DFT results

[r2SCAN+rVV10] triclinic C14H22Cd2N6O12 in #2: number of 4d electrons per cadmium atom in filled states = 10, Cd 4d-band center vs. VBM (occupied states) = -6.20 eV, number of 2p electrons per carbon atom in filled states = 2.7, C 2p-band center vs. VBM (occupied states) = -4.87 eV, number of 2p electrons per oxygen atom in filled states = 4.7, O 2p-band center vs. VBM (occupied states) = -3.46 eV
[r2SCAN+rVV10] rhombohedral LaLi3Te3 in #148: number of 5d electrons per lanthanum atom in filled states = 1.9, number of 4f electrons per lanthanum atom in filled states = 0.2, La 4f-band center vs. VBM (occupied states) = -0.78 eV, number of 5s electrons per tellurium atom in filled states = 1.7, Te 5s-band center vs. VBM (occupied states) = -9.77 eV, number of 5p electrons per tellurium atom in filled states = 5.0
[r²SCAN] tetragonal In12AuBa2 in #125: number of 5p electrons per indium atom in filled states = 2.1, normalized first moment of the occupied In 5p projected density of states about EF = -2.88 eV
[r2SCAN+rVV10] orthorhombic C2H6O2S in #63: number of 2p electrons per carbon atom in filled states = 3.4, C 2p-band center vs. VBM (occupied states) = -3.87 eV, number of 1s electrons per hydrogen atom in filled states = 0.6, H 1s-band center vs. VBM (occupied states) = -4.36 eV, number of 2p electrons per oxygen atom in filled states = 4.8, O 2p-band center vs. VBM (occupied states) = -2.03 eV
[r2SCAN+rVV10] triclinic BaAs2Te2Se6 in #2: number of 5p electrons per barium atom in filled states = 6.0, Ba 5p-band center vs. VBM (occupied states) = -13.33 eV, number of 4s electrons per arsenic atom in filled states = 1.9, As 4s-band center vs. VBM (occupied states) = -10.62 eV, number of 4p electrons per arsenic atom in filled states = 2.8, number of 5s electrons per tellurium atom in filled states = 1.9
[r2SCAN+U] rhombohedral MnFeTiP3O12 in #161: number of 3p electrons per phosphorus atom in filled states = 1.0, P 3p-band center vs. VBM (occupied states) = -5.58 eV, number of 2p electrons per oxygen atom in filled states = 5.1, O 2p-band center vs. VBM (occupied states) = -3.36 eV
[r²SCAN] tetragonal NiBaSi3 in #107: number of 5p electrons per barium atom in filled states = 5.9, normalized first moment of the occupied Ba 5p projected density of states about EF = -12.96 eV, number of 3d electrons per nickel atom in filled states = 8.9, normalized first moment of the occupied Ni 3d projected density of states about EF = -2.09 eV, number of 3p electrons per silicon atom in filled states = 3.0, normalized first moment of the occupied Si 3p projected density of states about EF = -3.45 eV
[r2SCAN+U] triclinic Mn2KO4 in #2: number of 3p electrons per potassium atom in filled states = 5.9, K 3p-band center vs. VBM (occupied states) = -13.33 eV, number of 3d electrons per manganese atom in filled states = 4.9, Mn 3d-band center vs. VBM (occupied states) = -4.47 eV, number of 2p electrons per oxygen atom in filled states = 5.0, O 2p-band center vs. VBM (occupied states) = -3.86 eV
[r²SCAN] monoclinic ZnCaF4 in #14: number of 3d electrons per zinc atom in filled states = 10, Zn 3d-band center vs. VBM (occupied states) = -2.79 eV, number of 2p electrons per fluorine atom in filled states = 5.8, F 2p-band center vs. VBM (occupied states) = -2.32 eV
[r²SCAN] YRhGe2 in R-3m: number of 4p electrons per germanium atom in filled states = 2.8, normalized first moment of the occupied Ge 4p projected density of states about EF = -3.37 eV
[r2SCAN+rVV10] monoclinic IrRuSb6 in #12: number of 4d electrons per ruthenium atom in filled states = 7.7, normalized first moment of the occupied Ru 4d projected density of states about EF = -1.75 eV, number of 5d electrons per iridium atom in filled states = 8.2, normalized first moment of the occupied Ir 5d projected density of states about EF = -2.60 eV, number of 5s electrons per antimony atom in filled states = 1.7, normalized first moment of the occupied Sb 5s projected density of states about EF = -8.99 eV
[r²SCAN] HfTi4Bi in C2/m: number of 6p electrons per bismuth atom in filled states = 3.8, normalized first moment of the occupied Bi 6p projected density of states about EF = -3.83 eV
[r²SCAN] CuAl2-type NiTa2: number of 5d electrons per tantalum atom in filled states = 4.1, normalized first moment of the occupied Ta 5d projected density of states about EF = -2.23 eV, number of 3d electrons per nickel atom in filled states = 8.7, normalized first moment of the occupied Ni 3d projected density of states about EF = -2.83 eV
[r²SCAN] orthorhombic Al4MnCa in #51: number of 3d electrons per manganese atom in filled states = 6.0, normalized first moment of the occupied Mn 3d projected density of states about EF = -2.34 eV, number of 3p electrons per aluminum atom in filled states = 2.4, normalized first moment of the occupied Al 3p projected density of states about EF = -3.19 eV
[r²SCAN] tetragonal Fe2EuSi2 in #139: number of 5d electrons per europium atom in filled states = 2.1, normalized first moment of the occupied Eu 5d projected density of states about EF = -3.45 eV, number of 4f electrons per europium atom in filled states = 6.7, normalized first moment of the occupied Eu 4f projected density of states about EF = -0.32 eV, number of 3d electrons per iron atom in filled states = 6.7, normalized first moment of the occupied Fe 3d projected density of states about EF = -2.68 eV
[r2SCAN+U] trigonal NiBaTeO6 in #149: number of 5p electrons per tellurium atom in filled states = 1.2, Te 5p-band center vs. VBM (occupied states) = -4.83 eV, number of 2p electrons per oxygen atom in filled states = 5.0, O 2p-band center vs. VBM (occupied states) = -2.16 eV